Computed values

PBE gives tetragonal Li2Be2SiS [No. 99] a hole mass (harmonic mean over directions) of 0.553 m_e. optB88-vdW predicts that a sheet of WMoSe4 (on the lattice of WMoS4) has a hole mass (harmonic mean over directions) of 0.648 m_e. PBE gives rhombohedral MgZn4O5 [No. 160] (+3% biaxial strain in the (0001) plane, other dimensions held) a hole mass (harmonic mean over directions) of 0.513 m_e, an energy relative to the unstrained cell of 18.91 meV/atom and a mean in-plane stress, positive in tension of 7.941 GPa. PBE predicts that ZnGeN2 [R-3m] has a hole mass (harmonic mean over directions) of 0.628 m_e.